gas-phase SF$_{4}$Br fragmenting into SF$_{4}$ and atomic bromine by ωB97M-V//ωB97X-D3(BJ) (remark: not checked against measurements; a species has a lower, rearranged form; the neutral has a lower form) -> bond dissociation energy at 0 K -0.88 eV
a-InGaZnO (In:Ga:Zn = 5:1:6), Zn atom (bonded to 4 O; 2.56 Å from the defect) at interstitial H (charge +1; as a hydroxyl; nearest metals Zn at 2.6 Å, In at 2.7 Å, In at 2.7 Å, In at 2.9 Å and Zn at 2.9 Å) by r²SCAN (remark: not checked against measurements; a learned potential made the glass; without the cell's charged background, about 0.2 eV higher per unit of positive charge; with the core hole its sign may differ) -> initial-state Zn 1s core-level binding energy shift relative to the Zn average in the defect-free film -0.09 eV, initial-state chemical shift of the Zn 1s XPS binding energy from the same atom's defect-free value 0.20 eV
SiO2 on relaxed Si0.25Ge0.75(001), O atom (bonded to 2 Si at 1.61 to 1.62 Å with an angle of 160°; at the interface) in a stack by r2SCAN ΔSCF on HSE06 geometries (remark: atoms' shifts narrowly missed their lab check; one small model of the interface; the alloy is an ordered stand-in) -> O 1s chemical shift from the average binding energy in the bulk-like region of the amorphous SiO$_{2}$ -1.13 eV
monoclinic HfO$_{2}$ (P2$_{1}$/c), S$_\text{O}$, O site surrounded by 3 Hf atoms averaging 2.08 Å away, m$_{tot}$(q = +6) = 0 μB, m$_{tot}$(q = +5) = 1 μB, q = +5 not in its ground-state configuration by HSE06 (remark: it has rearranged away from the named sites; the same atoms are lower as another defect; one charge is never the lowest (negative U); an unsure charge correction; the host also self-traps holes; such energies were too low in their lab check) -> vertical emission energy for radiative capture of a hole by the defect in charge state +5 0.12 eV, vertical photoionisation energy for hole release from charge state +6 4.45 eV